With r²SCAN, we obtain for GaMgNOF6 [Ima2] a shear modulus of elasticity of 34 GPa and a tensile modulus of 82 GPa.
With r²SCAN+rVV10, we obtain for Zr3Sc3Si2P4S24Cl [P1] a shear modulus of elasticity of 12 GPa and a tensile modulus of 30 GPa.
With r²SCAN+U, we obtain for Fe2Ni3O6 [C2/m] a shear modulus of elasticity of 89 GPa and a tensile modulus of 227 GPa.
With r²SCAN, we obtain for Zn5Pt4Co [P4/m] a shear modulus of elasticity of 63.6 GPa and a tensile modulus of 171 GPa.